- As impurity occupying Si site 11 in the amorphous Ti$_{0.62}$Si$_{0.38}$ contact film on Si (sample 2, neighbouring atoms: 6 Ti and 2 Si): r²SCAN (our DFT code, on VASP's structure) segregation energy with respect to a bulk site -0.64 eV, Φ$_{Bn}$ shift -0.01 eV
- In substituting for Ge in the film of an amorphous Ti$_{0.50}$(Si,Ge)0.50 contact on Si$_{0.5}$Ge$_{0.5}$ (site 1, 5 Ti and 1 Ge neighbors, sample 13): HSE06 + SOC segregation energy with respect to a bulk site -1.10 eV, Φ$_{Bn}$ shift -0.037 eV
- Si$_{0.5}$Ge$_{0.5}$/amorphous Ti$_{0.50}$(Si,Ge)0.50 interface (sample 13) with Ga in place of Si at site 1 of layer 2 (neighboring atoms: 1 Ge and 3 Si): HSE06 + SOC segregation energy with respect to a bulk site -0.23 eV, Φ$_{Bn}$ shift 0.190 eV